Computed values

crystal & symmetry & functional & result \\
\hline
Ga$_3$AsTe$_2$Se & Cm & HSE06 & calculated E$_g$ (direct) 1.39 eV; calculated E$_g$^SOC 1.28 eV; calculated minimum vertical band gap in the presence of SOC 1.28 eV \\
LiTiP$_2$O$_7$ & P2$_1$ & HSE06 & calculated E$_g$ (direct) 3.19 eV \\
MnIn2SeS3 & P1 & HSE06 & calculated E$_g$ (direct) 2.39 eV \\
RbMnP$_2$O$_7$ & P2$_1$/c & HSE06 & calculated E$_g$ (direct) 3.13 eV \\
MgZrNi$_2$Bi$_2$ & I$\bar{4}$2d & HSE06 & calculated E$_g$ (direct) 0.34 eV; calculated E$_g$^SOC 0.31 eV; calculated minimum vertical band gap in the presence of SOC 0.32 eV \\
MgAm$_2$VO$_6$ & C2/m & HSE06 & calculated E$_g$ (direct) 2.48 eV \\
C$_{13}$H$_{16}$O$_4$S$_2$ & P2$_1$ & HSE06 & calculated E$_g$ (direct) 5.37 eV; calculated E$_g$^SOC 5.36 eV \\
InCrF4 & C2/m & HSE06 & calculated E$_g$ (direct) 2.24 eV \\
CeOF2 & P4/mmm & HSE06 & calculated E$_g$ (direct) 3.90 eV; calculated E$_g$^SOC 3.58 eV; calculated minimum vertical band gap in the presence of SOC 3.74 eV \\
Ir(SO4)2 & C2/m & HSE06 & calculated E$_g$ (direct) 1.53 eV \\
KNaMgCl4 & P21/m & HSE06 & calculated E$_g$ (direct) 6.35 eV; calculated E$_g$^SOC 6.34 eV \\
Cs2RbH3 & P-3m1 & HSE06 & calculated E$_g$ (direct) 3.36 eV; calculated E$_g$^SOC 3.34 eV \\
K$_2$InPu$_3$O$_{12}$ & C2 & r2SCAN & calculated E$_g$ (direct) 0.88 eV; calculated E$_g$^SOC 0.68 eV \\
CsAsH & C2/m & r2SCAN+rVV10 & calculated E$_g$ (direct) 0.82 eV \\
Y$_2$NiTiO$_6$ & P2$_1$/c & HSE06 & calculated E$_g$ (direct) 4.43 eV \\
AuNbS3 & Cmcm & HSE06 & calculated E$_g$ (direct) 0.50 eV; calculated E$_g$^SOC 0.24 eV; calculated minimum vertical band gap in the presence of SOC 0.47 eV \\